We ran DD-r²SCAN on N_O in m-hafnium dioxide (O site with 3 Hf ligands, mean bond length 2.08 Å, net spin moment 0 μB when the charge is +5 and 1 μB when it is +4) (remark: it has rearranged away from the named sites; an unsure charge correction; the host also self-traps holes; such barriers missed their lab check, and real ones can be far lower) and found that its classical hole trapping barrier from configuration-coordinate potential energy curves, defect charge +4 before capture is 0.08 eV and its nonradiative hole capture barrier in the Marcus approximation, charge state +4 before capture is 0.08 eV. We ran r2SCAN on Cr on Al's site in alpha-Al2O3 (R-3c) (net spin 1 μB at charge +2 and 2 μB at charge +1) (remark: such barriers missed their lab check, and real ones can be far lower) and found that its classical hole trapping barrier from configuration-coordinate potential energy curves, defect charge +1 before capture is 0.22 eV. We ran r2SCAN on Mg_Si in 4H-carborundum (Si_k site, net magnetic moment 2 μB when the charge is 0 and 1 μB when it is -1) (remark: from an extrapolated curve; such barriers missed their lab check, and real ones can be far lower) and found that its classical hole trapping barrier from configuration-coordinate potential energy curves, defect charge -1 before capture is 0.11 eV. We ran r2SCAN on the (Te_Si + v_Si) complex in diamond cubic elemental silicon (total magnetic moment 1 μB for q = +1 and 2 μB for q = 0) (remark: the spin is unsure; the carrier changes its orbital on the way; from an extrapolated curve; such barriers missed their lab check, and real ones can be far lower) and found that its ΔE_b for electron capture, q = +1 (classical, from potential energy curves along the configuration coordinate) is 0.16 eV and its classical hole trapping barrier from configuration-coordinate potential energy curves, defect charge 0 before capture is 0.04 eV. We ran HSE06 on Si on N's site in wurtzite GaN (P63mc) (net spin 0 μB at charge +5 and 1 μB at charge +4) (remark: it has rearranged away from the named sites; one charge is never the lowest (negative U); the same atoms are lower as another defect; an unsure charge correction; the carrier changes its orbital on the way; from an extrapolated curve; such barriers missed their lab check, and real ones can be far lower) and found that its ΔE_b for electron capture, q = +5 (classical, from potential energy curves along the configuration coordinate) is 1.04 eV. We ran HISS on the (W_In + H_i) complex in indium gallium zinc oxide (P2/m, no. 10) (ordered cation arrangement, at the In site with 6 O nearest neighbours, mean distance 2.19 Å, net magnetization 1 μB in charge state +3 and 2 μB in charge state +2) (remark: the pair isn't bound at some charges; from an extrapolated curve; such barriers missed their lab check, and real ones can be far lower) and found that its ΔE_b for electron capture, q = +3 (classical, from potential energy curves along the configuration coordinate) is 0.01 eV and its classical hole trapping barrier from configuration-coordinate potential energy curves, defect charge +2 before capture is 0.87 eV. When N_i in beta-trisilicon tetranitride (P63/m, no. 176) (net spin moment: 1 μB for charge -2, 0 μB for charge -3, metastable defect configuration for charge -2) is calculated with r2SCAN (remark: one charge is never the lowest (negative U); an unsure charge correction; such barriers missed their lab check, and real ones can be far lower), the ΔE_b for electron capture, q = -2 (classical, from potential energy curves along the configuration coordinate) is 1.77 eV. When Fe_i in zinc-blende SiGe (ordered alloy, total magnetic moment 3 μB for q = +1 and 2 μB for q = 0) is calculated with DD-r²SCAN (remark: from an extrapolated curve; such barriers missed their lab check, and real ones can be far lower), the ΔE_b for electron capture, q = +1 (classical, from potential energy curves along the configuration coordinate) is 0.71 eV and the classical hole trapping barrier from configuration-coordinate potential energy curves, defect charge 0 before capture is 0.28 eV. We ran HISS on the (v_O + H_i) complex in monoclinic gallia (O site with Ga coordination number 3 and average bond distance 1.91 Å, supercell moment 0 μB for charge +3, 1 μB for charge +2, metastable atomic arrangement for charge +3) (remark: it has rearranged away from the named sites; one charge is never the lowest (negative U); the pair isn't bound at some charges; one vibration describes it poorly; from an extrapolated curve; such barriers missed their lab check, and real ones can be far lower) and found that its ΔE_b for electron capture, q = +3 (classical, from potential energy curves along the configuration coordinate) is 0.05 eV and its activation barrier for capture of an electron at charge +3, Marcus model is 0.01 eV. We ran r2SCAN on Mg on Si's site next to Sn on Si's site in alpha-quartz SiO2 (P3221) (net spin 0 μB at charge 0 and 1 μB at charge -1) (remark: it has rearranged away from the named sites; a lower electronic state was found; one vibration describes it poorly; such barriers missed their lab check, and real ones can be far lower) and found that its ΔE_b for electron capture, q = 0 (classical, from potential energy curves along the configuration coordinate) is 0.22 eV, its activation barrier for capture of an electron at charge 0, Marcus model is 0.20 eV, its classical hole trapping barrier from configuration-coordinate potential energy curves, defect charge -1 before capture is 0.00 eV and its nonradiative hole capture barrier in the Marcus approximation, charge state -1 before capture is 0.06 eV. We ran DD-r²SCAN on Rh on Zn's site in wurtzite ZnO (P63mc) (net spin 2 μB at charge +1 and 3 μB at charge 0) (remark: a lower electronic state was found; one vibration describes it poorly; such barriers missed their lab check, and real ones can be far lower) and found that its ΔE_b for electron capture, q = +1 (classical, from potential energy curves along the configuration coordinate) is 0.05 eV, its activation barrier for capture of an electron at charge +1, Marcus model is 0.00 eV, its classical hole trapping barrier from configuration-coordinate potential energy curves, defect charge 0 before capture is 0.09 eV and its nonradiative hole capture barrier in the Marcus approximation, charge state 0 before capture is 0.00 eV. When a vacancy of Zr in HfZrO4 (Pc) (net spin 1 μB at charge -1 and 0 μB at charge -2) is calculated with r2SCAN (remark: such barriers missed their lab check, and real ones can be far lower), the ΔE_b for electron capture, q = -1 (classical, from potential energy curves along the configuration coordinate) is 0.76 eV. We ran r2SCAN on Hg_Ge in diamond-cubic germanium (Fd-3m, no. 227) (total magnetic moment 1 μB for q = -1 and 0 μB for q = -2) (remark: the carrier changes its orbital on the way; depends on the cell's size; such barriers missed their lab check, and real ones can be far lower) and found that its ΔE_b for electron capture, q = -1 (classical, from potential energy curves along the configuration coordinate) is 0.13 eV, its activation barrier for capture of an electron at charge -1, Marcus model is 0.24 eV and its nonradiative hole capture barrier in the Marcus approximation, charge state -2 before capture is 0.47 eV.